| Crystal | Symmetry | System | Theory | Total spin moment ms of the cell [μB] | Maximum atom-resolved spin moment [μB] |
|---|---|---|---|---|---|
| 2H-molybdenum diselenide | - | point defect Sb_Mo, 1 in every 8 substituted | HSE06 | 1 | 0.375 |
| YScTa2O8 | P2 | point defect V_Ta^{0} (site 2 of 2), calculated in a cell of 24 atoms | LDA | 4.999 | 0.931 |